Simulation summary

transition-state theory on optB88-vdW//r2SCAN+rVV10 gives the reaction O-H* + Mo(NMe2)4 → O-Mo(NMe2)3* + HNMe2 (Mo(NMe2)4 = tetrakis(dimethylamido)molybdenum) on amorphous SiO2 with 4.1 OH/nm² (1.45 nm² supercell, gas pressure 10 Pa) (remark: r2SCAN+rVV10 missed its lab check on sticking probabilities; a structure isn't fully relaxed; an upper limit; no saddle was found; one patch of a glass that a learned potential made; the slab has a lower form) a log10 of the site-normalized net reaction rate in s⁻¹ at 150 °C, with competing channels neglected of 4.2, a log10 of the site-normalized net reaction rate in s⁻¹ at 250 °C, with competing channels neglected of 4.1, a log10 of the site-normalized net reaction rate in s⁻¹ at 350 °C, with competing channels neglected of 4.1 and a log10 of the site-normalized net reaction rate in s⁻¹ at 450 °C, with competing channels neglected of 4.1.